We ran r2SCAN on Rh3In (Pm-3m) and found that its frequency of the lowest Γ-point optical mode (negative values denote imaginary frequencies) is 122.4 1/cm, its electron-phonon coupling constant λ is 0.603 and its electron mean free path at 300 K is 4.297 nm.
When spinel Ni2GeO4 ((001) plane strained biaxially by +1%) is calculated with PBEsol0, the total magnetic moment per atom is 0.57 μ_B/atom.
We ran PBEsol on ZrInSi2 (No. 123) and found that its mean density of states in a window of roughly ±0.2 eV centred on E_F is 0.596 states/eV per atom, its ħω_p (directional average) is 6.930 eV, its Drude plasma frequency for light polarized in the basal plane is 6.814 eV, its intraband plasma energy for polarisation parallel to the c axis is 7.157 eV, its (ρλ)_avg over directions is 8.161 10⁻¹⁶ Ω m² and its basal-plane ρλ is 8.232 10⁻¹⁶ Ω m².
We ran LDA on Ga3AlAsSb3 (No. 8) (remark: doubtful: it includes the strain energy of another functional's geometry) and found that its ΔH_f is -0.17 eV/atom.
When ScYN2 (No. 99) is calculated with M06-SX, the theoretical lowest direct band-gap energy E_dir is 1.259 eV.
We ran LDA on In3AlP4 (R3m) and found that its cell volume per atom is 23.6 Å³/atom.
We ran HSE06 on La2Ni2GaAs (No. 187) and found that its cell volume per atom is 21.1 Å³/atom.
We ran vdW-DF2 on WNi (Pmma) and found that its ΔH_f is 0.04 eV/atom.
When ZnSeO4 (No. 88) is calculated with LDA, the c33 is 32.84 GPa, the c44 is 29.31 GPa and the Poisson's ratio (Hill) is 0.321.
When rhombohedral Sb ((10-10) plane strained biaxially by +3%) is calculated with r2SCAN, the theoretical VBM–CBM gap is 0.00 eV. In the lab, unstrained Sb (amorphous) shows a band gap of 0.1 eV.
We ran HSE06 on K3F2Br (No. 71) and found that its theoretical lowest direct band-gap energy E_dir is 5.839 eV, its G_H is 10.45 GPa, its VRH-averaged elastic modulus E is 26.88 GPa, its Poisson's ratio (Hill) is 0.286, its longitudinal wave velocity of the polycrystalline aggregate is 3.726 km/s and its aggregate shear-wave velocity V_S is 2.040 km/s.
When CuSiP2 (No. 122) is calculated with HSE06, the frequency of the lowest Γ-point optical mode (negative values denote imaginary frequencies) is 99.19 1/cm.
When Cs2Ca2Br5Cl (No. 38) is calculated with r2SCAN, the average distance from Br to its 2 nearest neighbors is 2.875 Å.
We ran r²SCAN+D3(BJ) on K3NaS4O10 (No. 6) and found that its ΔH_f is -1.73 eV/atom.
We ran PET-OMAD-S (machine-learned potential) on Nb6PdAu (No. 200) and found that its G_H is 62.16 GPa, its VRH-averaged elastic modulus E is 167.0 GPa, its highest Gamma-point phonon wavenumber of the calculated cell is 239.2 1/cm, its ΔH_mix relative to Nb3Au (Pm-3n) and Nb3Pd (Pm-3n) is 1.476 meV per atom, its Poisson's ratio (Hill) is 0.344 and its longitudinal wave velocity of the polycrystalline aggregate is 4.999 km/s.
We ran LDA on wurtzite GaAs (No. 186) (shear strain of +4.5% between the [0001] and [11-20] directions) and found that its energy relative to the unstrained structure is 4.959 meV per atom and its shear stress is 1.578 GPa.
We ran r2SCAN on KRb3Br3ClF4 (No. 38) and found that its CBM effective mass is 1.36 m₀.
When TiTaNb6 (No. 38) is calculated with PBEsol (remark: without LO-TO splitting), the highest Γ-point phonon frequency is 227 1/cm.
When NbCo2Ti (No. 225) is calculated with PBEsol, the theoretical VBM–CBM gap is 0.00 eV.
We ran r2SCAN on Nb8Ag3Pd (No. 12) and found that its average distance from Pd to its 12 nearest neighbors is 2.945 Å and its average distance from Ag to its 12 nearest neighbors is 2.952 Å.
We ran r2SCAN on ScPd4Au (No. 216) and found that its mean density of states in a window of roughly ±0.2 eV centred on E_F is 0.566 states/eV per atom.
When TiIrCoAl (No. 216) (at p = 16 GPa) is calculated with PBEsol+DMFT, the theoretical VBM–CBM gap is 0.00 eV.
When SnPt2S6 (No. 12) is calculated with rVV10 (remark: without LO-TO splitting), the highest Γ-point phonon frequency is 328 1/cm.
When RuAl2 (No. 225) is calculated with HSE06, the frequency of the lowest Γ-point optical mode (negative values denote imaginary frequencies) is 253.7 1/cm.